ilmenite-type zinc metatitanate [R-3, rhombohedral] was studied in r2SCAN, where its electronic contribution to the dielectric constant from r2SCAN equals 5.32. Al₂CaGe₂(001) [I4/mmm, tetragonal] was studied in r2SCAN, where its work function Φ equals 2.6 eV.